First-principles data

At the r2SCAN level, the ordered Hf0.5Ti0.5Se2(110) surface (Imma) (10.3 Å thin film) shows a mean distance to the nearest neighbour of 2.508 Å, a distance between the film's outermost nuclei of 8.419 Å and a shortest distance between two atoms of 2.424 Å.
According to r2SCAN, the (010) surface of Sc3RhCo2Ge3 (Amm2) (5.5 Å film) has a mean distance to the nearest neighbour of 2.527 Å, a distance between the film's outermost nuclei of 4.446 Å and a shortest distance between two atoms of 2.421 Å.